Computed values

1. zincblende SnGe: GFN1-xTB (tight binding) B0 65 GPa
2. Mn2Zr2CSi2 (I4/mmm): PBEsol+SOC magnetic moment per atom 0.26 μ_B/atom
3. MnCo4Al2Cd (Pmmm), lattice fixed to that of MnCo4Al2In: r²SCAN mean nearest-neighbour (NN) spacing 2.470 angstrom, mean bond length between the Cd site and its 14 nearest neighbours 2.746 angstrom
4. BaMgSbH (P4/nmm): PBEsol+D3 B0 37 GPa
5. Zn3Hg5Se4Te4 (Cm): GGA-PBEsol reflectance R at λ = 589 nm 34.72 %, refractive index at a wavelength of 589 nm 3.634, extinction coefficient k at 589 nm 0.890, refractive index at a wavelength of 193 nm 1.562, extinction coefficient k at 193 nm 2.075
6. Ga5AlP4Sb2 (Pmm2): GGA-PBEsol (remark: doubtful: the gap is so narrow that the bands may be inverted) effective mass of electrons 0.11 mₑ
7. WSeTe, two-dimensional (2D) nanosheet: GGA-PBEsol calculated band gap 1.47 eV
8. rocksalt InP: GFN1-xTB (tight binding) B0 100 GPa [experimental value: bulk modulus 130 GPa (6-coordinate, high-pressure phase)]